Simulation summary

crystal	symmetry	system	theory	remark	result	experiment
Ba2VN3	Cmce, #64	-	r2SCAN+rVV10	-	magnetic moment 0.00 μB/atom	-
K3ThF7	Cm, #8	-	r2SCAN	-	crystallographic density D_x 3.70 g cm⁻³; energy relative to the most stable decomposition products 31 meV per atom; cohesion energy 5.00 eV atom⁻¹	-
Fe10GaB3	Fm-3m, #225	-	r2SCAN+DMFT at 600 K with a fixed double counting	-	relative change in ρ at one-tenth of the assumed scattering rate 8 %; paramagnetic DMFT electronic thermal conductivity at 600 K 14.9 W/m·K	-
Ca3Nb2O8	Cmce, #64	-	HSE06	-	calculated bandgap 6.24 eV	-
BiPtSe	P213	-	PBEsol	-	electrical resistivity of a square nanowire 8 nm wide at room temperature 76.7 μΩ-cm	-
Rb2Ba(CO3)2	R-3m, #166	-	r2SCAN	-	B_0 41 GPa	-
Na2Ba2In	I4/mmm, #139	-	r2SCAN	-	magnetic moment 0.00 μB/atom	-
D019 Ti3Ga	P63/mmc, #194	-	PBEsol	-	magnetic moment 0.00 μB/atom	-
ilmenite-type magnesium metastannate	-	-	r2SCAN+rVV10	-	B_0 164 GPa	-
ordered Hf0.75Zr0.25O2	P1, #1	-	an optimally tuned hybrid with spin-orbit coupling	-	calculated bandgap 6.37 eV	-
barium trisulfide	Aea2, #41	-	r2SCAN+rVV10	-	magnetic moment 0.00 μB/atom	-
Magnéli phase V5O9	P-1	element: V	PBEsol+U+V (U and V by linear response)	-	highest PBEsol+U+V on-site magnetic moment 1.51 μB	-
Mg2Ga	P-62c, #190	-	r2SCAN	-	crystallographic density D_x 3.35 g cm⁻³; energy relative to the most stable decomposition products -6 meV per atom; cohesion energy 2.24 eV atom⁻¹; total density of states (TDOS) at E_F 0.28 per eV per atom	density = 3.25 g/cm³ (single crystal, X-ray density)
Fe3Ni13	P-6m2, #187	-	r2SCAN+DMFT at 600 K with a fixed double counting, paramagnetic, with an assumed rate for phonons	sensitive to the assumed scattering	paramagnetic-state thermoelectric power at 600 K from dynamical mean-field theory 31 uV/K	-
KNbO3	Amm2	-	HSE06	-	calculated bandgap 3.33 eV	-
Sc2AgSi2	P4/mbm, #127	(211) facet	r2SCAN+rVV10	-	specific surface energy 1.57 J/m²	-
Pb3GeO5	P21, #4	-	PBEsol	-	magnetic moment 0.00 μB/atom	-
Hf4CoPt	I422, #97	-	r2SCAN	-	enthalpy of formation -0.49 eV atom⁻¹	-
MgCdZn2O4	Pmn21, #31	(010) facet	r2SCAN	-	specific surface energy 1.10 J/m²	-
Ba3Ti3O8	C2/m, #12	-	r2SCAN, with independent particles	-	193 nm k value of the film 0.80; film refractive index at 193 nm 1.90	-
osmium disilicide	Cmce, #64	-	r2SCAN	-	enthalpy of formation -0.48 eV atom⁻¹	formation enthalpy = -24.6 kcal/mol (298 K)
Ca2AgGa3	Cm, #8	-	r2SCAN	-	B_0 57 GPa	-
Ca3SnF2	Pnma, #62	temperature: 600, bands: hse06, carriers: holes, doping: 19	strained cells' stresses (r2SCAN)	-	longitudinal elastic constant c_l (input to AMSET) 83 GPa	-
Hf2CuAl3	R-3m, #166	-	vdW-DF-cx	-	crystallographic density D_x 8.50 g cm⁻³; energy relative to the most stable decomposition products -22 meV per atom; total density of states (TDOS) at E_F 0.83 per eV per atom	-
La2HfO5	Pnma, #62	-	HSE06	-	calculated bandgap 5.32 eV	-
TlSbO4	P21/c, #14	-	r2SCAN	-	κ_ph,a (300 K, r2SCAN BTE) 6.22 W/m·K; b-axis κ_l at room temperature obtained by solving the BTE with the r²SCAN functional 6.74 W/m·K; lattice thermal conductivity along [001] at room temperature obtained by solving the BTE with r2SCAN force constants 7.80 W/m·K; Λ_50 at room temperature (phonon BTE, r2SCAN) 18.0 nm; lattice contribution to the thermal conductivity at room temperature (directional average, single isotope per element, r2SCAN + BTE) 7.15 W/m·K; Γ_4ph/Γ_total of heat-carrying phonons at room temperature (r2SCAN, BTE) 9.0 %	-
YCo3Ni2	P6/mmm, #191	(21-31) facet	r2SCAN	-	work function 3.94 eV	-
AlSb	F-43m	-	a calculation of effective masses (r2SCAN on HSE06's structure, without spin-orbit coupling)	-	energy separation between the CBM and the opposite-spin conduction band edge 0.00 eV; vertical energy gap from the conduction band edge to the next band up 0.41 eV; smallest energy separation to the next band among states near the valence band maximum 0.00 eV; minimum eigenvalue of the hole effective-mass tensor 0.39 m_0; m_h* along the heaviest direction 0.39 m_0; splitting between the spin-up and spin-down valence band maxima 0.00 eV	hole mass = 0.4 m_e (zincblende, 300 K)
A15 V3Ge	Pm-3n, #223	-	PBEsol	-	crystallographic density D_x 7.19 g cm⁻³; energy relative to the most stable decomposition products -66 meV per atom; total density of states (TDOS) at E_F 1.83 per eV per atom	-
Sc3Al5O12	Ia-3d, #230	-	HSE06	-	enthalpy of formation -3.34 eV atom⁻¹	-
Cu2SiO3	Cmc21, #36	-	Boltzmann equation in r2SCAN	-	off-diagonal share of the lattice thermal conductivity at room temperature from r2SCAN Boltzmann transport 9.52 %; κ_L anisotropy (max/min) at room temperature from the r²SCAN phonon BTE 1.67; lattice thermal conductivity along the least conductive direction at room temperature (BTE, r2SCAN) 2.83 W/m·K; average phonon linewidth-to-frequency ratio at room temperature from the Boltzmann transport equation with r2SCAN 2.76 %; average κ_L (r2SCAN, 300 K) 3.72 W/m·K	-
Y3Pd2Zn9	Immm, #71	(031) facet	r2SCAN	-	specific surface energy 1.34 J/m²	-